At the DFT (r2SCAN) level, Gd3CdO [Pm-3m] shows a magnetization M of 0.00 μ_B/atom.

At the DFT (r2SCAN) level, MgGeP2 [I-42d] shows a magnetization M of 0.00 μ_B/atom.